CdO2S2Zn3 in C2, no. 5 ((001) in-plane biaxial strain of +3%) was studied in r2SCAN+D4 (remark: doubtful), where its average electronic part of the relative permittivity equals 5.443 and its zero-frequency electronic refractive index (directional average) equals 2.333.

ordered In0.2Al0.8N in R-3m, no. 166 (12 GPa) was studied in r2SCAN meta-GGA, where its softest optical mode frequency at q = 0 (negative if unstable) equals 131.8 cm⁻¹, its κl,avg (300 K) equals 28.55 W/(m·K), its lattice contribution to the thermal conductivity normal to the c axis at 300 K equals 33.96 W/(m·K), its phonon thermal conductivity along the c-axis at 300 K equals 17.73 W/(m·K) and its direction-averaged lattice contribution to the thermal conductivity at 300 K with every element isotopically pure equals 28.59 W/(m·K).

MnGeN2 in P63/mmc was studied in HSE06 hybrid DFT (remark: doubtful), where its formation energy equals 0.24 eV per atom.

Within HSE06 hybrid DFT, NbP4Ta2W in P-6m2, no. 187 (remark: doubtful: it includes the strain energy of another functional's geometry) is found to have a formation energy of -0.95 eV per atom.